Interstitial Ta in Bi3SbTe6 (space group R-3m) (an ordered alloy) was studied in HSE06 (remark: a lower state may be missing; a further charge may be stable; this method missed its lab check), where its lowest stable charge state equals 0.00 e. Cd at the Nb position in B-niobia (space group C2/c) was studied in DD-RSH-CAM (remark: this charge state isn't settled), where its nearest-neighbour distance dNN of Cd (neighbour: O), charge +3 equals 2.09 Å and its displacement of Cd from the lattice site in charge state +3 equals 0.17 Å. Within PBEsol on HSE06 geometries, an O vacancy with added N (charge +4; spin moment 1 μB; 3.4 Å into the amorphous InGaZnO4 from the interface; nearest its centre are N at 0.0 Å, O at 1.3 Å and O at 1.3 Å) in a stack of amorphous Al2O3 on amorphous InGaZnO4 (remark: atoms' shifts narrowly missed their lab check; one small model of the interface; includes a wider rearrangement of the stack; an unsure alignment; atoms move off their sites; the defect has rebonded away from its first site) is found to have an initial-state ΔBE(O 1s) due to the defect (single atom, lower ΔBE of 2 site types 1.3 Å from defect center) of 2.59 eV, an initial-state O 1s core-electron binding energy shift (ΔCEBE) induced by the defect on one atom lying 1.3 Å from its centre, the higher in value of 2 classes at that radius of 3.08 eV, an initial-state contribution to the defect-induced Ga 2p binding-energy shift of an atom 2.0 Å from the defect's center of 0.69 eV, an initial-state contribution to the defect-induced O 1s binding-energy shift of an atom 2.9 Å from the defect's center of 0.48 eV, an initial-state contribution to the defect-induced O 1s binding-energy shift of an atom 3.0 Å from the defect's center of 0.58 eV and an initial-state contribution to the defect-induced O 1s binding-energy shift of an atom 3.1 Å from the defect's center of 0.63 eV. Within DD-RSH-CAM, Ag in an interstitial position in hafnon (hafnium(IV) silicate) is found to have a nearest-neighbour distance dNN of Ag (neighbour: O), charge +3 of 1.89 Å, a nearest-neighbour distance dNN of Ag (neighbour: O), charge +2 of 2.00 Å, a nearest-neighbour distance dNN of Ag (neighbour: O), charge +1 of 2.11 Å and a nearest-neighbour distance dNN of Ag (neighbour: O), charge -1 of 2.24 Å. atomic H adsorbed on Al-terminated θ-CuAl2(001) precovered with 2.2 Me-amd per nm² (1.83 nm² cell, Me-amd: N,N'-dimethylacetamidinate) was studied in r²SCAN+rVV10//rev-vdW-DF2 (remark: the same calculation in rev-vdW-DF2 missed its lab check on clean surfaces; the layer has a lower arrangement that the search missed), where its ΔEf (vs. H2(g)) equals -0.26 eV. Within r²SCAN on HSE06 geometries, a Cl–Al defect pair (Cl(O)–Al(Zr)) in monoclinic zirconium oxide (charge +1, spin 1/2, on the O site with 3 Zr at a mean 2.09 Å, about C1 symmetry, nucleus: O with 3 Zr at 2.06 to 2.15 Å, 2.73 Å from the atom with the most spin) (remark: this charge is never the stable one; in a test radical the isotropic part was over 25% off the all-electron value) is found to have an a_iso(¹⁷O) of -3.45 MHz and an electron–nuclear dipolar coupling constant T for ¹⁷O (A∥ = A_iso + 2T) of -4.52 MHz. The aluminum impurity atom on the (111) facet of cubic cobalt metal (space group Fm-3m) (substitutional Al in the topmost Co layer at the base of a close-packed step (type B, triangular microfacet), Al–Al spacing 7.3 Å along the step, unreconstructed vicinal (332) with 11.3 Å terraces) was studied in r²SCAN+rVV10 on rescaled PBEsol geometries, where its magnetic moment on the Al atom equals 0.1 μ_B. Within LAK on r²SCAN geometries, an O atom (bonded to 1 In and 2 Ga; to 1 In and 3 Ga without the defect; 3.65 Å from the defect) at interstitial H (charge -1; as a hydroxyl; nearest metals Ga at 2.3 Å, Zn at 2.5 Å, In at 2.6 Å, Ga at 3.1 Å and In at 3.1 Å) in amorphous In-Ga-Zn oxide (In:Ga:Zn = 2:3:1) (remark: such values missed their lab check; a learned potential made the glass; metals trap two of the electrons, and in HSE06 such forms are almost never as stable as charge +1; includes a lasting rearrangement of the glass) is found to have a ¹⁷O quadrupole coupling constant (C_Q) of 5.52 MHz. The reaction Al-N + NH3 → Al-NH2 + H-N of one molecule with one Al-N bond in a-Al3O3N (single typical site, bond length 1.92 Å, target Al coordination: 2 O and 2 N, leaving N coordination: 4 Al, angles to the bond at N: 100°, 101°, 113°) was studied in transition-state theory on r²SCAN+rVV10 (remark: not checked against measurements; a learned potential made the glass; other bonds change too; includes the molecule's move from another atom, where it may react more easily; rough, as the saddle's unstable mode wasn't resolved; no tunnelling or back reaction), where its base-10 logarithm of the ZPE-inclusive rate prefactor in s⁻¹ at 25 °C equals 15.5, its base-10 logarithm of the ZPE-inclusive rate prefactor in s⁻¹ at 400 °C equals 14.3 and its base-10 logarithm of the ZPE-inclusive rate prefactor in s⁻¹ at 900 °C equals 14.0. Within r2SCAN, an O atom (bonded to 1 Ga and 3 Zn; 3.82 Å from the defect) at an O vacancy (charge +2; the missing O was bonded to 4 Zn; nearest metals Zn at 2.1 Å, Zn at 2.6 Å, Zn at 2.8 Å, Zn at 2.9 Å and Ga at 3.5 Å) in a-InGaZnO (In:Ga:Zn = 1:3:6) (remark: such values missed their lab check; a learned potential made the glass) is found to have a ¹⁷O quadrupole coupling constant (C_Q) of -1.67 MHz and an asymmetry parameter of the nuclear quadrupole interaction of 0.48. Mn diffusion by exchange with a vacancy in tetragonal Ru2Al3 (space group I4/mmm) (substituting for Al, as a complex with a vacant Al site) was studied in RPBE on r²SCAN geometries (remark: not checked against measurements), where its solute–vacancy binding energy (positive = attractive) equals -0.02 eV. An In atom (bonded to 5 O; 3.46 Å from the defect) at an O vacancy (charge 0; the missing O was bonded to 4 In; nearest metals In at 1.8 Å, In at 2.1 Å, In at 2.2 Å, In at 2.8 Å and In at 3.5 Å) in a-InGaZnO (In:Ga:Zn = 4:1:1) was studied in LAK on r²SCAN geometries (remark: such values missed their lab check, which had only other elements; a learned potential made the glass; includes a lasting rearrangement of the glass), where its ¹¹⁵In NQCC (C_Q) equals 306 MHz. An O–H defect pair (O(i)–H(i)) in monoclinic hafnium dioxide (space group P2_1/c) (M_tot = 1 μ_B at q = +2, M_tot = 0 μ_B at q = +1, metastable state at q = +1) was studied in HSE06 (remark: the pair isn't bound at some charges; one charge is only metastable), where its (+1/+2) CTL above the VBM equals 0.85 eV and its (+1/+2) CTL below the CBM equals 4.87 eV. Within r²SCAN+rVV10, the reaction Hf* + 4 F* + Hhfac(g) → Hf vacancy + HfF3(hfac)(g) + HF(g) at a top Hf atom (originally bonded to 6 F) on HfF4(-111) facet (surface unit cell of 1.78 nm²) (remark: this method missed its lab check on which materials etch) is found to have a ΔE_overall per atom removed of 2.83 eV. The ligand transfer F* + SiCl4 → Cl* + SiFCl3, which hands Cl to the added Zr atom (originally bonded to 6 F; already with 1 Cl in place of as many F) on β-ZrF4(100) with one added ZrF4 unit (surface unit cell of 1.54 nm²) was studied in r²SCAN+rVV10 (remark: not checked against measurements), where its adsorption energy before reaction (negative if bound) equals -0.60 eV, its ΔE_rxn (separated reactants → separated products) equals -0.04 eV, its energy change from the separated reactants to the products as adsorbed, desorption not included equals -0.66 eV, its energy to desorb the gaseous product equals 0.62 eV and its energy of reaction from isolated reactants to desorbed products, with the surface in its most stable structure found equals -0.26 eV. A F–Al defect pair (F(C)–Al(Si)) in 4H-carborundum (space group P6_3mc) (4H polytype, charge +1, spin 1/2, on the hexagonal site of Si and the quasi-cubic site of C, about Cs symmetry, nucleus: Si with 4 C at 1.88 to 1.92 Å, 2.91 Å from the atom with the most spin, mean of 2 alike) was studied in PBEsol on HSE06 geometries (remark: this charge is never the stable one; the isotropic part lacks core polarization), where its Si-29 contact hyperfine constant equals -19.5 MHz and its anisotropic HF interaction constant b for ²⁹Si (defined by A∥ = a + 2b) equals -0.82 MHz. Within G0W0@ωB97X-D3(BJ)//ωB97X-D3(BJ), gaseous InMe2(CH2Ph) (name: (benzyl)dimethylindium) is found to have an ionization energy of occupied level 1, counted from the highest, degenerate levels grouped of 7.8 eV. Ga-site Fe impurity at the Lomer edge dislocation with As core in cubic gallium monoarsenide (space group F-43m) (Burgers vector 1/2⟨110⟩, line along ⟨110⟩, glide plane (001), core structure: 5/7 ring, one defect per 16.0 Å of line) was studied in r2SCAN (remark: not checked against measurements; the crystal between the cell's cores is strongly sheared), where its (0/-1) transition level above the bulk valence band maximum for the defect in bulk material equals 0.48 eV. Within r²SCAN with a full core hole, a hydroxyl's O at interstitial H (charge +1) in a-InGaZnO4 at a low density of 5.53 g/cm³ (remark: such values missed their lab check; a learned potential made the glass; some sites aren't minima in HSE06; some sites include a lasting rearrangement of the glass) is found to have a ⟨ΔE_centroid⟩ (O K-edge XAS, same atom with defect minus without, mean over the 5 sites bonded to 2 In and 1 Zn) of 0.93 eV, a site-matched ΔEc of the O K edge relative to the pristine host, averaged over 3 sites bonded to 3 In of 1.14 eV, a ⟨ΔE_centroid⟩ (O K-edge XAS, same atom with defect minus without, mean over the 4 sites bonded to 1 In and 1 Ga) of 0.89 eV and an averaged shift in the mean absorption energy of the O K edge relative to the same atom without the defect, 3 sites bonded to 1 In, 1 Ga and 1 Zn of 0.96 eV. Within LAK on r²SCAN geometries, AlN:C (P63mc, [C] = 1.3×10²¹ cm⁻³, 2.78% of Al sites) (neutral-dopant supercell, cell held at the pristine r2SCAN lattice, mirror-only site symmetry, spin-orbit coupling omitted) (remark: not checked against measurements) is found to have a computed mean position of the second-lowest majority-spin-channel impurity band within the gap with respect to the valence-band top of 2.75 eV, a computed E_min − E_VBM of the second-lowest majority-spin impurity band in the gap of 2.67 eV, a computed top of the second-lowest majority-spin impurity band in the gap above the valence band edge of 2.80 eV, an occupation of the second-lowest majority-spin in-gap impurity band of 100 %, a localisation on C of the next-to-lowest majority-spin impurity band in the gap of 50 % and a 2nd-lowest majority-spin in-gap IB weight on C's neighbors of 25 %. 2H-MoTe2 (P63/mmc) with Sb on 2.08% of the Te sites (5.4×10²⁰ cm⁻³) (bulk layered crystal, periodic array of neutral dopants, at the undoped r2SCAN+rVV10 lattice, no spin-orbit coupling) was studied in HSE06 on r²SCAN+rVV10 geometries (remark: this method missed its lab check), where its computed ΔEg (undoped host, same hole density, jellium background) equals -0.024 eV. initially bare Si(111)-(2×2) adatom–rest-atom surface after adsorption of 5.9 HCl per nm² (surface unit cell of 1.53 nm²) was studied in HSE06//r²SCAN+rVV10 (remark: a rebuilt layer, which a real surface needn't reach; r2SCAN+rVV10 missed its lab check on level shifts), where its vacuum level shift relative to the unmodified surface, referenced to the electrostatic potential deep in the slab equals 0.46 eV. Within RPBE//r²SCAN+rVV10, the etch step (*O)SiF3 + HF(g) + NH3(g) → *OH + NH3(g) + SiF4(g) (HF breaking the last Si-O back bond, with NH3 as the proton's relay; once the site has reacted with 2 HF) on a-SiO2 (4.1 F/nm²) (four-coordinate Si site, Si-F = 1.56/1.57/1.57 Å and Si-O = 1.60 Å in the initial state, 1.60 Å bond dissociates, 1.45 nm² periodic cell) (remark: r2SCAN+rVV10 missed its lab check on barriers; a barrierless path may exist; a higher saddle may lie on the way; one patch of a glass that a learned potential made; one site of one small amorphous model; the saddle covers only a later part of the step; the saddle covers only part of the step; the surface is metastable, as it has a lower form) is found to have a transition-state energy relative to the adsorbed products of 0.31 eV. oxygen vacancy in amorphous In–Ga–Zn–O (In:Ga:Zn = 5:1:3) (site average) was studied in HSE06 + transition-state theory with r²SCAN prefactors (remark: a learned potential made the glass; not checked against measurements; leaves out hops that are too fast for the theory, which lowers the mean), where its log10 of the vacancy hop rate (s⁻¹), lowest-barrier hop, charge state +2, 100 °C equals 3.2.